Task: estimate the RPBE result for a single Ru adatom on Cu(100) with a quarter monolayer of O (remark: not checked against measurements; a lower site may have been missed; the adatom is metastable, as it's lower once it enters or rearranges the surface; it may sink or react before it hops; functionals disagree on its spin; the added element's arrangement is assumed).
Answer: hopping diffusion barrier in the easiest direction 0.657 eV

Task: estimate the RPBE result for a single Co atom adsorbed on Ru(0001) (remark: the same calculation in r2SCAN+rVV10 missed its lab check on barriers).
Answer: hopping diffusion barrier in the easiest direction 0.250 eV